First-principles data

Within r2SCAN meta-GGA, Au4Ag3Mg in I4/mmm (remark: metallic, and in good metals electrons carry most of the heat) is found to have a Pugh's ratio B/G of 3.98, a longitudinal sound velocity of 3.43 km/s, a transverse speed of sound of 1.49 km/s, a Debye-averaged speed of sound of 1.68 km/s, a TD of 194 K and a minimum lattice contribution to the thermal conductivity of 0.53 W m-1 K-1.
CrHfB2 in Amm2 was studied in r2SCAN meta-GGA (remark: metallic, and in good metals electrons carry most of the heat), where its Pugh's ratio B/G equals 1.31, its longitudinal sound velocity equals 6.94 km/s, its transverse speed of sound equals 4.27 km/s, its Debye-averaged speed of sound equals 4.71 km/s, its TD equals 641 K and its minimum lattice contribution to the thermal conductivity equals 1.8 W m-1 K-1.
VAl2La3O9 in C2/m was studied in r2SCAN+U, where its Pugh's ratio B/G equals 1.75, its longitudinal sound velocity equals 7.41 km/s, its transverse speed of sound equals 4.22 km/s, its Debye-averaged speed of sound equals 4.69 km/s, its TD equals 624 K and its minimum lattice contribution to the thermal conductivity equals 1.8 W m-1 K-1.
Within r2SCAN meta-GGA, AgPt2Mg4 in R-3m (remark: metallic, and in good metals electrons carry most of the heat) is found to have a Pugh's ratio B/G of 2.53, a longitudinal sound velocity of 4.15 km/s, a transverse speed of sound of 2.11 km/s, a Debye-averaged speed of sound of 2.37 km/s, a TD of 269 K and a minimum lattice contribution to the thermal conductivity of 0.68 W m-1 K-1.
Within r2SCAN meta-GGA, PdAuV2S4 in P-3m1 (remark: metallic, and in good metals electrons carry most of the heat) is found to have a Pugh's ratio B/G of 1.71, a longitudinal sound velocity of 4.83 km/s, a transverse speed of sound of 2.77 km/s, a Debye-averaged speed of sound of 3.08 km/s, a TD of 360 K and a minimum lattice contribution to the thermal conductivity of 0.89 W m-1 K-1.
InPt2Sr5 in I4/mcm was studied in r2SCAN meta-GGA (remark: metallic, and in good metals electrons carry most of the heat), where its Pugh's ratio B/G equals 1.93, its longitudinal sound velocity equals 3.10 km/s, its transverse speed of sound equals 1.71 km/s, its Debye-averaged speed of sound equals 1.91 km/s, its TD equals 177 K and its minimum lattice contribution to the thermal conductivity equals 0.35 W m-1 K-1.
Cr2CuO6 in P-1 was studied in r2SCAN+U, where its Pugh's ratio B/G equals 1.49, its longitudinal sound velocity equals 5.10 km/s, its transverse speed of sound equals 3.03 km/s, its Debye-averaged speed of sound equals 3.36 km/s, its TD equals 435 K and its minimum lattice contribution to the thermal conductivity equals 1.2 W m-1 K-1.
MnMg2SbO6 in P21/m was studied in r2SCAN+U, where its Pugh's ratio B/G equals 2.06, its longitudinal sound velocity equals 7.33 km/s, its transverse speed of sound equals 3.98 km/s, its Debye-averaged speed of sound equals 4.44 km/s, its TD equals 605 K and its minimum lattice contribution to the thermal conductivity equals 1.8 W m-1 K-1.
Within r2SCAN meta-GGA, Ga2Rh3Ni in P-3m1 (remark: metallic, and in good metals electrons carry most of the heat) is found to have a Pugh's ratio B/G of 2.31, a longitudinal sound velocity of 5.67 km/s, a transverse speed of sound of 2.97 km/s, a Debye-averaged speed of sound of 3.33 km/s, a TD of 419 K and a minimum lattice contribution to the thermal conductivity of 1.2 W m-1 K-1.
GaAg4Mg3 in I4/mmm was studied in r2SCAN meta-GGA (remark: metallic, and in good metals electrons carry most of the heat), where its Pugh's ratio B/G equals 2.54, its longitudinal sound velocity equals 4.15 km/s, its transverse speed of sound equals 2.11 km/s, its Debye-averaged speed of sound equals 2.36 km/s, its TD equals 271 K and its minimum lattice contribution to the thermal conductivity equals 0.69 W m-1 K-1.
Within r2SCAN+U, VBiSbO6 in C2/c is found to have a Pugh's ratio B/G of 2.25, a longitudinal sound velocity of 5.86 km/s, a transverse speed of sound of 3.10 km/s, a Debye-averaged speed of sound of 3.46 km/s, a TD of 439 K and a minimum lattice contribution to the thermal conductivity of 1.2 W m-1 K-1.
Al5CuY6 in Cmmm was studied in r2SCAN meta-GGA (remark: metallic, and in good metals electrons carry most of the heat), where its Pugh's ratio B/G equals 1.95, its longitudinal sound velocity equals 5.08 km/s, its transverse speed of sound equals 2.81 km/s, its Debye-averaged speed of sound equals 3.13 km/s, its TD equals 327 K and its minimum lattice contribution to the thermal conductivity equals 0.73 W m-1 K-1.